Simulation summary

We ran transition-state theory on r²SCAN+rVV10 on MoCl5 adsorbed on a full inhibitor layer of ethanol (bound by EtOH + OH* → C2H5O* + H2O; 3.4 per nm²) on amorphous SiO2 with 4.1 OH per nm² (1.45 nm² cell, gas at 10 Pa) (remark: not checked against measurements; one patch of a glass that a learned potential made; the slab has a lower form; with estimated vibrations) and found that its log10 θeq of the intact molecule at 400 °C, neglecting reactions is -8.9.